Computed values

wurtzite ZnO (space group P63mc), Cu on Zn's site, charge +1, spin 1, about C1 symmetry, nucleus: Zn with 4 O at 1.95 to 2.04 Å, 3.21 Å from the atom with the most spin, mean of 3 alike | hybrid DFT (HSE06) (remark: the isotropic part lacks core polarization) | isotropic hyperfine coupling constant of ⁶⁷Zn -3.35 MHz | b(⁶⁷Zn) (hyperfine convention A∥ = a + 2b) -0.36 MHz
a-InGaZnO4 (low density, 4.75 g/cc), O atom (bonded to 1 In, 1 Ga and 1 Zn at 1.88 to 2.06 Å), non-defective cell, melt-quench realization 5 | HSE06 on r2SCAN geometries (remark: such values missed their lab check; a learned potential made the glass) | ¹⁷O QCC (C_Q) 5.00 MHz
SiH3(NEt2) adsorbed on Si(100)-(2×1), with one OH and one H on each dimer, and every OH on the same side of the row, adsorbed without dissociation, 0.85/nm² | rev-vdW-DF2//r2SCAN+rVV10 (remark: not checked against measurements) | ΔE_ads (negative means binding) -0.67 eV
gas-phase dissociation Ta(OMe) → Ta + OCH3 | CCSD(T)//ωB97X-D3(BJ) (remark: not checked against measurements; includes a large, rough spin-orbit shift; spin-contaminated; an atom's spin-orbit lowering may be too small) | bond dissociation energy at 0 K 4.44 eV
4H-SiC, Co dopant on a Si site, at the h site of Si, total magnetic moment 1 μ_B for q = 0 and 2 μ_B for q = -1, metastable configuration for q = -1 | HSE06 + one-dimensional multiphonon theory (remark: from an extrapolated curve; other routes probably dominate; such values missed their lab check badly, and real capture can be far faster) | direct multiphonon hole capture cross-section at 150 K, charge state -1 7.3e-18 cm² | direct multiphonon hole capture cross-section at 450 K, charge state -1 9.3e-18 cm² | hole trapping coefficient at 300 K via direct multiphonon emission, trap charge state -1 prior to capture 5.6e-11 cm³/s | apparent activation energy E_σ for hole capture at charge -1, from the cross-section near 300 K 0.01 eV
Ag at the Cu(111)/Ta-terminated rock-salt TaN(111) coincidence interface, one solute per 0.72 nm² of interface, lattice-matched at 13:9 surface cells with a 13.9° twist, mismatch strain of -2.3% and -2.3% taken up by TaN | DFT (PBEsol) (remark: the same calculation in r2SCAN missed its lab check; an idealized interface, with no sites tried inside the TaN; the partner has distorted; the conductor would break within itself first) | Rice-Wang ΔW_sep per solute, solute retained on the cleaved TaN surface (< 0 embrittling) -0.69 eV
initially bare m-HfO2(-111) after adsorption of 5.3 HF/nm², A = 1.31 nm² per surface cell | HSE06//r2SCAN+rVV10 (remark: a rebuilt layer, which a real surface needn't reach) | energy of the slab's highest occupied electronic state, with the vacuum level at zero -7.57 eV | E_CBM − E_vac of the slab -1.98 eV
saddle point for the gas-phase SiH(CH3)3 + CH3OH → SiH(CH3)2(OCH3) + CH4 protonolysis reaction, S = 0 pathway | ωB97X-D3(BJ) | imaginary frequency ν‡ (absolute value) 1037 cm^-1 | Σq_Hirshfeld (atoms of reactant 1) -0.13 e